At the DFT-HSE06 level, Ta on Ga's site in zinc-blende GaP (F-43m) (charge 0, spin 1, about Td symmetry, nucleus: Ga with 4 P at 2.36 Å, 7.72 Å from the atom with the most spin, mean of 12 alike) (remark: the isotropic part lacks core polarization) shows a principal ⁶⁹Ga hyperfine value (smallest in size) of 2.90 MHz, a principal ⁶⁹Ga hyperfine value (middle in size) of 2.90 MHz and a principal ⁶⁹Ga hyperfine value (largest in size) of 3.37 MHz.